Calculated properties

a-Al$_{2}$O$_{3}$/a-InGa$_{3}$Zn$_{2}$O$_{8}$ interface with a nearby oxygen vacancy, 1.7 Å into the amorphous InGa3Zn2O8 from interface 2, total charge +1, reaction: H in the O vacancy → the vacancy + H on a nearby anion / r2SCAN meta-GGA (remark: one path at one site in one model; an end point may not be fully relaxed; the path dips below its end; not checked against measurements) / reverse barrier 1.46 eV / reaction energy (final less initial state) 0.23 eV
Co(CO)$_{2}$(PH$_{3}$) + NO dissociation channel of the isolated Co(CO)$_{2}$(NO)(PH$_{3}$) molecule / r²SCAN-D4//ωB97X-D3(BJ) (remark: not checked against measurements) / bond dissociation energy at 0 K 2.74 eV
amorphous SiO2 with 4.1 OH per nm², H2O adsorbed on a full inhibitor layer of acetic acid (bound by AcOH + OH* → C2H3O2* + H2O; 3.4 per nm²), 1.45 nm² cell, gas at 10 Pa / transition-state theory on HSE06-D3(BJ)//r²SCAN+rVV10 (remark: r2SCAN+rVV10 missed its lab check on layers' densities and losses; one patch of a glass that a learned potential made; the slab has a lower form) / log10 of the equilibrium fractional coverage by the intact molecule, ignoring reactions (250 °C) -7.3
gaseous Zr(MeCp)Me, name: methyl(methylcyclopentadienyl)zirconium / PBE0-D3(BJ)//ωB97X-D3(BJ) (remark: not checked against measurements; a ground state's spin is unsure) / adiabatic electron affinity 0.49 eV / anion vertical detachment energy 0.56 eV
beta-Si3N4 (space group P63/m), Zr on Si's site, in its lowest form at each charge / DD-r²SCAN (remark: not checked against measurements) / relaxation volume (charge 0) 12.6 Å³ / slope of the formation energy with tensile biaxial strain in the (001) plane (charge 0) -271 meV/% / slope of the formation energy with tensile strain under uniaxial stress along [100] (charge 0, minimum over orientations) -133 meV/% / slope of the formation energy with tensile strain under uniaxial stress along [100] (charge 0, maximum over orientations) -49 meV/%
H$_{2}$S on bare TiN(111) (Ti termination), 1.08 intact molecules per nm² / r²SCAN+rVV10 (remark: this method missed its lab check; the slab's magnetism is unchecked; the slab's magnetism is probably much exaggerated; at best metastable, as a reacted form is lower in r2SCAN+rVV10) / adsorption energy (negative if bound) -1.45 eV
YAG (Y3Al5O12) (space group Ia-3d), Ru on Y's site / r²SCAN with HSE06 band edges (remark: such peaks were too low in GaN) / emission peak if radiative (electron capture at charge +1) 2.48 eV
SnMe4 adsorbed on hydroxylated α-Al2O3(0001), with 15.3 bridging OH per nm², 0.73 intact molecules per nm² / r²SCAN+rVV10 (remark: not checked against measurements) / adsorption energy (negative if bound) -0.52 eV